Calculated properties

HSE06-D3(BJ)//r2SCAN+rVV10 gives the etch step *ZrBr2 + HBr(g) → *ZrBr2-Br + H (on 1 O), where Br is shared with Zr (HBr splitting its H-Br bond; once the site has reacted with 2 HBr) on clean m-ZrO2 (001) surface (periodic slab with a lateral area of 1.07 nm²) (remark: not checked against measurements; the surface is metastable, as it has a lower form) an E_ads = E(surface + reactant) − E(surface) − E(reactant) of -0.54 eV. B3LYP-D4/C-PCM predicts that the second intermediate in the aqueous cleavage of the Si-Si bond of SiH(OSiH3)(SiH3)-SiH3 (a cluster model of silicon's native oxide) by NH2O⁻ (3 further explicit waters, etchant at 1 mol/L, associative path; at this point: with the bond broken and a new group on the center) has a d(Si–Si) for the bond to the leaving group of 3.357 Å. r2SCAN+rVV10//rev-vdW-DF2 predicts that the reaction Ir(EtCp)(CO)2* → Ir(cyclo[C(CHCH3)CHCHCHCH])(CO)2* + H* on Ir(111) (remark: the same calculation in rev-vdW-DF2 missed its lab check; an adsorbate's ring lies on the surface, and has nearly left its metal) has a forward activation barrier from the adsorbed reactant of 0.61 eV. DFT-r2SCAN predicts that cobalt disilicide (CoSi2) (Fm-3m) (fluorite, sheared on the (111) plane in the [1-10] direction, all other stresses relaxed to zero) has a lowest vibrational frequency of a small supercell strained 7% in shear (rigid translations removed, imaginary shown as negative) of 2.64 THz and a lowest vibrational frequency of a small supercell strained 10.5% in shear (rigid translations removed, imaginary shown as negative) of 0.89 THz. DFT-HSE06 predicts that F on N's site next to Sc on Ga's site in wurtzite GaN (P63mc) (in its lowest form at each charge) (remark: not checked against measurements) has a relaxation volume ΔV_rel of the 0 charge state of 9.7 Å^3, a slope of the defect formation energy versus biaxial strain in the (001) plane (tensile positive) for charge state 0 of -131 meV/%, a strain derivative of the defect formation energy for uniaxial stress along [100] (tensile strain positive), charge state 0, minimum over defect orientations of -55 meV/% and a dE_f/dε for uniaxial stress ∥ [100] (ε > 0 in tension, q = 0, max. over orientations) of -39 meV/%. r2SCAN with HSE06 band edges predicts that Sb on Mg's site in MgZn3Se4 (P-43m) (an ordered alloy, in the growth that favours it most, with chemical potentials relative to the elements of 0 eV for Sb and -2.46 eV for Mg) (remark: an unsure finite-size correction; not checked against measurements) has a defect formation energy of the +3 charge state for EF at the valence band edge of -0.56 eV. DFT-r2SCAN predicts that a Ga atom (bonded to 5 O; 3.97 Å from the defect) at an O vacancy (charge 0; the missing O was bonded to 1 In and 2 Ga; nearest metals Ga at 1.5 Å, Ga at 1.6 Å, In at 2.3 Å, Zn at 2.9 Å and Zn at 2.9 Å) in amorphous phase of In-Ga-Zn-O with 1:2:1 cation stoichiometry (remark: not checked against measurements; a learned potential made the glass; with the core hole its sign may differ) has an initial-state gallium 1s core-electron binding energy minus its mean value in the film without defects of -0.23 eV and an initial-state Ga 1s core-level shift (CLS) from the same atom's binding energy in the pristine structure of -0.09 eV. a mean-field microkinetic model on RPBE//rev-vdW-DF2 (worse than guessing on published processes) predicts that thermal ALD of NiSi with consecutive Ni(CH2CHCH2)2, Si2Cl6 and H2 exposures on Ni/Si-terminated NiSi(010), axis setting b < a < c (doses: 10 Pa for 2 s then 100 Pa for 10 s then 100 Pa for 10 s, with 5 s purges) (remark: this model missed its lab check; growth from the precursor alone may be false; the precursor already loosens a ligand as it lands; the model has no sink for the precursor's carbon, so any that stays limits growth; saturation is unsure, as dense layers rebuild the surface; unlimited, CVD-like growth from an endless supply of gas, off the film's composition, with solid C favoured; the precursor alone deposits more if its residues can form a compound) has a net Ni gain per ALD cycle at a substrate temperature of 300 °C of 3.9 atoms/nm², a net Si gain per ALD cycle at a substrate temperature of 300 °C of 0.00 atoms/nm², a net Ni gain per ALD cycle at a substrate temperature of 400 °C of 290 atoms/nm² and a net Si gain per ALD cycle at a substrate temperature of 400 °C of 0.00 atoms/nm². B2GP-PLYP-D3(BJ)//ωB97X-D3(BJ) predicts that gaseous BCl(PH3) (name: chloro(phosphine)boron) (remark: not checked against measurements; a ground state's spin is unsure; the neutral has a lower form; this method's vertical and adiabatic electronic energies are in an impossible order, so at least one is poor) has an EA_ad (rearranged anion structure) of 3.11 eV. r2SCAN+rVV10 gives the band of the C-H stretch of CH3 bonded to N (the 2nd highest in wavenumber of 3 such; 2 modes per cell) at the reacting site after the step Hf(NMe2)4 → Hf(NMe2)3* + NMe2* on clean Ge(100)-p(2×2) with buckled dimers (lateral cell size 1.3 nm²) (remark: the product may have lower forms) an intensity-weighted band center in the harmonic approximation of 2896 cm^-1, an anharmonicity-corrected wavenumber (Morse model) of 2760 cm^-1 and a harmonic frequency with H replaced by D of 2088 cm^-1. r2SCAN+rVV10 predicts that HfO2 with the monoclinic P21/c structure, Lu acceptors on 6.25% of the cation sublattice, O-site vacancies (1.56%) providing charge compensation (-2% biaxial strain relative to the polar phase's (001) plane, lowest-energy orientation for this phase, one Hf30Lu2O63 SQS cell) has a Q_Bader(Lu), mean of 2.19 e, a Q_Bader(Hf), mean of 2.71 e and a Q_Bader(O), mean of -1.36 e. r2SCAN+rVV10 gives the reaction OH* + NH3 → NH2* + H2O (surface group's replacement) on OH-covered wurtzite ZnO(0001) with 5.6 bridging OH groups per nm² (1.08 nm² slab cell) (remark: the polar slab has an unscreened field) a zero-point energy correction to the activation energy from the adsorbed state of -0.07 eV, a ZPE correction to the transition state energy, referenced to the separated reactants of 0.05 eV and a ZPE correction to the adsorption energy of the unreacted adsorbed state of 0.11 eV. r2SCAN+rVV10//rev-vdW-DF2 predicts that the SiH3–H bond-breaking step SiH4* → SiH3* + H* on Si-terminated TaSi2(10-12) with 3.9 N(CH3)2 nm⁻² preadsorbed (simulation cell of 1.53 nm² in the surface plane) (remark: the same calculation in rev-vdW-DF2 missed its lab check on clean surfaces' barriers; the surface itself rearranges; the layer rearranges into a higher form than its reference, and a lower one may exist) has an activation energy of the reverse reaction from the separately adsorbed products of 0.63 eV. DFT-r2SCAN predicts that an α-In2Se3-type monolayer of GaInSSe2 (Se-Ga-S-In-Se from the bottom) (the polar form is the one with its fourfold metal below, in a form that is polar, but stacked as AbBaC, on its own relaxed lattice) (remark: not checked against measurements) has a relative energy (polar phase set to zero) of 9.02 meV per 5-atom cell. RPBE on r2SCAN geometries gives Pd interstitial in a-TiB2 (largest-void insertion with ionic relaxation, mean of the per-site values) (remark: the same calculation in r2SCAN missed its lab check; a learned potential made the glass; the glass settled further at some sites; single hops understate the barrier to diffusion) a min Em (single hop) of 1.60 eV. HSE06 on r2SCAN geometries predicts that an O atom (bonded to 4 Zn; 3.03 Å from the defect) at interstitial H (charge -1; as a hydroxyl; nearest metals Zn at 2.2 Å, Zn at 2.4 Å, Zn at 2.4 Å, Zn at 2.5 Å and Zn at 2.6 Å) in amorphous Ga-Zn mixed oxide with a molar Ga-to-Zn ratio of 1:2 (remark: such values missed their lab check; a learned potential made the glass; metals trap two of the electrons, and in HSE06 such forms are almost never as stable as charge +1; includes a lasting rearrangement of the glass; the sign means little, as η is near 1) has a C_Q (e²qQ/h) of ¹⁷O of 1.98 MHz. rev-vdW-DF2 predicts that the reaction Ru(Me-amd)2(CO)2* → Ru(Me-amd)(CO)2* + Me-amd* on Ru(0001) precovered with 3.8 NH per nm² (1.59 nm² cell, Me-amd: N,N'-dimethylacetamidinate) (remark: this method missed its lab check on clean surfaces' barriers; the barrier may be far too high, as the path may not begin at the reactant's lowest pose; the clean surface was searched harder than the layer; DFT didn't follow the whole path) has a ΔΔE_TS (covered − clean, each vs. gas phase) of 1.24 eV. DD-PBE0 on HSE06 geometries predicts that a defect pair of Te on a lattice site and an O interstitial defect in diamond cubic silicon (Fd-3m) (charge +1, spin 1/2, about Cs symmetry, nucleus: Si with 4 Si at 2.35 to 2.36 Å, 5.78 Å from the atom with the most spin, mean of 2 alike) (remark: probably depends on the cell's size) has a net unpaired spin inside the atomic Voronoi polyhedron of 0.006 electrons. r2SCAN+rVV10 gives the reaction O-ZnCl* + H2O → O-Zn(OH)* + HCl (co-reactant's ligand exchange; following O-H* + ZnCl2 → O-ZnCl* + HCl; the grafted Zn is bonded to one O and one OH of the surface) on (101) face of α-cristobalite (SiO2) bearing 4.9 single silanols (≡Si–OH) per square nanometre (periodic cell with a 1.63 nm² cross section) (remark: charges from the smooth valence density) a Bader partial charge q of the Zn reaction center in the transition state of 1.33 e and a Bader partial charge q of the Cl reaction center in the transition state of -0.61 e. transition-state theory with Eckart tunneling on r2SCAN-D4//ωB97X-D3(BJ) predicts that the gas-phase abstraction Ti(CH3CH(CH3)O)4 + OH → Ti(CH3CH(CH2)O)(CH3CH(CH3)O)3 + H2O (remark: not checked against measurements; overstated, as the saddle lies below the reactants) has a log10(k∞/cm³ molecule⁻¹ s⁻¹) at 100 °C of -9.3, a log10(k∞/cm³ molecule⁻¹ s⁻¹) at 200 °C of -9.4, a log10(k∞/cm³ molecule⁻¹ s⁻¹) at 300 °C of -9.7 and a log10(k∞/cm³ molecule⁻¹ s⁻¹) at 400 °C of -10.2. LAK on r2SCAN geometries predicts that an O atom (bonded to 3 In; 3.22 Å from the defect) at an O vacancy (charge +2; the missing O was bonded to 1 In and 2 Zn; nearest metals Zn at 2.0 Å, Zn at 2.1 Å, In at 2.3 Å, Zn at 3.2 Å and In at 3.6 Å) in amorphous In-Zn mixed oxide with a molar In-to-Zn ratio of 5:1 (remark: such values missed their lab check; a learned potential made the glass) has a C_Q (e²qQ/h) of ¹⁷O of 2.92 MHz. r2SCAN ΔSCF on r2SCAN+rVV10 geometries predicts that a surface O atom (bonded to H and 3 Mg, and to Ti of the adsorbate; 0.2 Å above the adsorbate-free surface's top heavy atom; one of 2 alike) beside the adsorbed product of the step O-H* + TiCl4 → O-TiCl3* + HCl on hydroxylated MgO(111), with 13.1 bridging OH per nm² (coverage 1.09 per nm²) (remark: its lab check passed, but had no case like this; the product may have lower forms) has an O 1s BE (vs. E_vac of the adsorbate-free surface, one-point calibration to experiment) of 534.45 eV, an EB(O 1s) − EB(substrate O 1s) of 2.22 eV, an O 1s XPS shift due to initial-state effects, measured from the substrate's own peak of 1.95 eV and a final-state relaxation term in BE(O 1s) − BE(substrate O 1s) of 0.27 eV. DD-r2SCAN gives Sb on N's site in wurtzite AlN (P63mc) (net spin 1 μB at charge +5 and 0 μB at charge +4, in a metastable form at charge +4) (remark: one charge is never the lowest (negative U); the spin is unsure; an unsure charge correction) a (+5/+4) transition level above the valence band of 1.27 eV and a (+5/+4) transition level below the conduction band of 5.37 eV. PBEsol on r2SCAN geometries predicts that vacancy-mediated migration of Cd in Mo3Al (Pm-3n) (on the Mo sublattice, in a pair with one Mo vacancy) (remark: not checked against measurements; an upper bound; activation energies built on it missed their lab check) has an activation energy for migration in the [010] direction of 3.97 eV, an upper bound on the migration barrier for three-dimensional diffusion of 4.43 eV and a highest saddle-point energy for solute jumps, relative to the most stable solute–vacancy pair of 2.59 eV. r2SCAN+rVV10//rev-vdW-DF2 gives the reaction CCHCHCHCO* → CCHCHCHC* + O* on Rh(100) (remark: not checked against measurements) a ΔrE for separately adsorbed species of -0.23 eV. optB88-vdW//rev-vdW-DF2 gives the reaction Co(CO)4* → Co(CO)3* + CO* on Al/Co-terminated CoAl(110) precovered with 3.3 C2H5 per nm² (0.91 nm² cell) (remark: the same calculation in rev-vdW-DF2 missed its lab check on clean surfaces' barriers; it may split as it lands; the barrier may be too high, as the path starts above the reactants' lowest state) a forward activation barrier from the adsorbed reactant of 0.83 eV. DFT-r2SCAN gives Cu substituting for Co at the coincidence interface of Si-terminated CoSi2(111) with N-terminated wurtzite AlN(000-1) (solute on an Co site 1.1 Å from the interface, one per 1.10 nm², 9:13 cell match, 13.9° rotation, AlN strain 0.7% and 0.7%) (remark: not checked against measurements; an idealized interface, with no sites tried inside the AlN) an E_seg vs. substitutional solute in bulk CoSi2 (E_seg < 0: segregation favored) of -0.23 eV. DD-RSH-CAM gives a Ni interstitial defect in α-quartz germanium oxide (P3121) (remark: a lower state may be missing; a charge may not be stable; the carriers may be the host's own; this method missed its lab check) a most positive stable charge of 4 e. r2SCAN+rVV10//rev-vdW-DF2 predicts that bond scission SiHCl3* → SiHCl2* + Cl* on Ru/Si-terminated CsCl-structure RuSi(110) bearing 16.5 Ru per nm² (simulation cell of 0.97 nm² in the surface plane) (remark: the same calculation in rev-vdW-DF2 missed its lab check on clean surfaces' barriers; the surface itself rearranges; the program warned about an electronic state; an adsorbed state may be short-lived; the saddle is mainly another motion than the bond's breaking; further bonds break past the saddle) has an activation energy of the reverse reaction from the separately adsorbed products of 3.04 eV. B3LYP-D4/C-PCM gives the second transition state of water-phase Si-N scission in the silicon nitride model Si(NH2)(OH)2-N(SiH3)2 by a H3PO4/H3O⁺ etchant (3 further explicit waters, etchant at 1 mol/L, its parts already together, associative path; at this point: 2 H transfers) a Si(central)–N(leaving) bond length of 1.862 Å and a magnitude of the imaginary frequency ν‡ of 381 cm^-1. r2SCAN with a full core hole predicts that an O atom (neighbours Zn at 1.89 Å (which has 4 O), In at 2.06 Å (6 O), In at 2.09 Å (6 O)) in amorphous In-Zn mixed oxide with a molar In-to-Zn ratio of 1:2 (undefected host, quenched structure no. 5, broadening width 1 eV, energies corrected to reproduce the experimental peak in ZnO) (remark: such values missed their lab check; a learned potential made the glass) has a X-ray absorption onset E_onset at the O K edge (0.25 Mb criterion) of 531.39 eV, an E_centroid (O K-edge XAS, 528–548 eV) of 538.70 eV, an energy of the 1st of 3 peaks in the oxygen K-edge X-ray absorption spectrum of 532.8 eV, a photon energy of O K-edge absorption peak 2 of 3 of 537.8 eV and an energy position of peak 3 of 3 in the O K-edge absorption spectrum of 545.6 eV. PBE0-D3(BJ)/SMD//B3LYP-D4 predicts that the aqueous cleavage of the Si-Si bond of Si(OH)3-SiH2PH2 (a cluster model of phosphorus-doped silicon) by water (3 additional explicit water molecules, pure water, associative pathway, not the lowest one found) (remark: this method missed its lab check) has a free energy of activation ΔG_act (25 °C, max. rise from reactants or any prior minimum) of 96.2 kJ mol⁻¹.